Simulation summary

[collision-limit rate theory on PBE0-D3(BJ)//ωB97X-D3(BJ)] exchange reaction ZrH₃Cl(g) + BH₃(g) → ZrH₄(g) + BH₂Cl(g) (remark: not checked against measurements; no saddle was found, and the real rate may be far lower; the pair may be trapped as a complex): log10 of an upper limit on the rate constant (cm³ molecule⁻¹ s⁻¹) at 100 °C in the high-pressure limit = -26.6, log10 of an upper limit on the rate constant (cm³ molecule⁻¹ s⁻¹) at 200 °C in the high-pressure limit = -22.9, log10 of an upper limit on the rate constant (cm³ molecule⁻¹ s⁻¹) at 300 °C in the high-pressure limit = -20.5, log10 of an upper limit on the rate constant (cm³ molecule⁻¹ s⁻¹) at 400 °C in the high-pressure limit = -18.8
[collision-limit rate theory on r2SCAN-D4//ωB97X-D3(BJ)] gas-phase reaction Al(CH₃O)₂F + CH₃OH → Al(CH₃O)₃ + HF (remark: the same calculation in ωB97M-V missed its lab check on rates; no saddle was found, and the real rate may be far lower): log10 of an upper limit on the rate constant (cm³ molecule⁻¹ s⁻¹) at 100 °C in the high-pressure limit = -17.7, log10 of an upper limit on the rate constant (cm³ molecule⁻¹ s⁻¹) at 200 °C in the high-pressure limit = -16.2, log10 of an upper limit on the rate constant (cm³ molecule⁻¹ s⁻¹) at 300 °C in the high-pressure limit = -15.3, log10 of an upper limit on the rate constant (cm³ molecule⁻¹ s⁻¹) at 400 °C in the high-pressure limit = -14.6
[collision-limit rate theory on CCSD(T)//ωB97X-D3(BJ)] the gas-phase protolysis ScBr3 + CH3CH(CH3)OH → Sc(CH3CH(CH3)O)Br2 + HBr (remark: the same calculation in ωB97M-V missed its lab check on rates; no saddle was found, and the real rate may be far lower; the pair may be trapped as a complex): log10 of an upper limit on the rate constant (cm³ molecule⁻¹ s⁻¹) at 100 °C in the high-pressure limit = -10.5, log10 of an upper limit on the rate constant (cm³ molecule⁻¹ s⁻¹) at 200 °C in the high-pressure limit = -10.4, log10 of an upper limit on the rate constant (cm³ molecule⁻¹ s⁻¹) at 300 °C in the high-pressure limit = -10.4, log10 of an upper limit on the rate constant (cm³ molecule⁻¹ s⁻¹) at 400 °C in the high-pressure limit = -10.3
[collision-limit rate theory on CCSD(T)//ωB97X-D3(BJ)] exchange reaction WH₃(O)F(g) + AlH₃(g) → WH₄(O)(g) + AlH₂F(g) (remark: not checked against measurements; no saddle was found, and the real rate may be far lower; the pair may be trapped as a complex): log10 of an upper limit on the rate constant (cm³ molecule⁻¹ s⁻¹) at 100 °C in the high-pressure limit = -9.7, log10 of an upper limit on the rate constant (cm³ molecule⁻¹ s⁻¹) at 200 °C in the high-pressure limit = -9.5, log10 of an upper limit on the rate constant (cm³ molecule⁻¹ s⁻¹) at 300 °C in the high-pressure limit = -9.5, log10 of an upper limit on the rate constant (cm³ molecule⁻¹ s⁻¹) at 400 °C in the high-pressure limit = -9.4
[collision-limit rate theory on PW6B95-D3(BJ)//ωB97X-D3(BJ)] the gas-phase protolysis Rh(OH)Cl2 + H2O → Rh(OH)2Cl + HCl (remark: the same calculation in ωB97M-V missed its lab check on rates; no saddle was found, and the real rate may be far lower; a ground state's spin is unsure): log10 of an upper limit on the rate constant (cm³ molecule⁻¹ s⁻¹) at 100 °C in the high-pressure limit = -16.6, log10 of an upper limit on the rate constant (cm³ molecule⁻¹ s⁻¹) at 200 °C in the high-pressure limit = -15.1, log10 of an upper limit on the rate constant (cm³ molecule⁻¹ s⁻¹) at 300 °C in the high-pressure limit = -14.1, log10 of an upper limit on the rate constant (cm³ molecule⁻¹ s⁻¹) at 400 °C in the high-pressure limit = -13.4
[collision-limit rate theory on ωB97M-V//ωB97X-D3(BJ)] gas-phase protolysis Ir(acac)(CO)2 + CH3CH(CH3)OH → Ir(CH3CH(CH3)O)(CO)2 + Hacac, Hacac: acetylacetone (enol), acac: acetylacetonate (remark: this method missed its lab check on rates; no saddle was found, and the real rate may be far lower): log10 of an upper limit on the rate constant (cm³ molecule⁻¹ s⁻¹) at 100 °C in the high-pressure limit = -27.9, log10 of an upper limit on the rate constant (cm³ molecule⁻¹ s⁻¹) at 200 °C in the high-pressure limit = -23.7, log10 of an upper limit on the rate constant (cm³ molecule⁻¹ s⁻¹) at 300 °C in the high-pressure limit = -21.0, log10 of an upper limit on the rate constant (cm³ molecule⁻¹ s⁻¹) at 400 °C in the high-pressure limit = -19.0
[collision-limit rate theory on r2SCAN-D4//ωB97X-D3(BJ)] exchange reaction Hf(CH₃)₂Cl₂(g) + Al(CH₃)₃(g) → Hf(CH₃)₃Cl(g) + Al(CH₃)₂Cl(g) (remark: not checked against measurements; no saddle was found, and the real rate may be far lower; a second search found a slower path, over a saddle): log10 of an upper limit on the rate constant (cm³ molecule⁻¹ s⁻¹) at 100 °C in the high-pressure limit = -13.6, log10 of an upper limit on the rate constant (cm³ molecule⁻¹ s⁻¹) at 200 °C in the high-pressure limit = -12.5, log10 of an upper limit on the rate constant (cm³ molecule⁻¹ s⁻¹) at 300 °C in the high-pressure limit = -11.8, log10 of an upper limit on the rate constant (cm³ molecule⁻¹ s⁻¹) at 400 °C in the high-pressure limit = -11.3
[collision-limit rate theory on ωB97M-V//ωB97X-D3(BJ)] gas-phase reaction RhCl(CO)₂ + HBr → RhBr(CO)₂ + HCl (remark: this method missed its lab check on rates; no saddle was found, and the real rate may be far lower): log10 of an upper limit on the rate constant (cm³ molecule⁻¹ s⁻¹) at 100 °C in the high-pressure limit = -9.5, log10 of an upper limit on the rate constant (cm³ molecule⁻¹ s⁻¹) at 200 °C in the high-pressure limit = -9.5, log10 of an upper limit on the rate constant (cm³ molecule⁻¹ s⁻¹) at 300 °C in the high-pressure limit = -9.5, log10 of an upper limit on the rate constant (cm³ molecule⁻¹ s⁻¹) at 400 °C in the high-pressure limit = -9.4
[collision-limit rate theory on ωB97M-V//ωB97X-D3(BJ)] exchange reaction Zr(CH₃)₂Cl₂(g) + Al(CH₃)₃(g) → Zr(CH₃)₃Cl(g) + Al(CH₃)₂Cl(g) (remark: not checked against measurements; no saddle was found, and the real rate may be far lower): log10 of an upper limit on the rate constant (cm³ molecule⁻¹ s⁻¹) at 100 °C in the high-pressure limit = -13.8, log10 of an upper limit on the rate constant (cm³ molecule⁻¹ s⁻¹) at 200 °C in the high-pressure limit = -12.7, log10 of an upper limit on the rate constant (cm³ molecule⁻¹ s⁻¹) at 300 °C in the high-pressure limit = -12.0, log10 of an upper limit on the rate constant (cm³ molecule⁻¹ s⁻¹) at 400 °C in the high-pressure limit = -11.5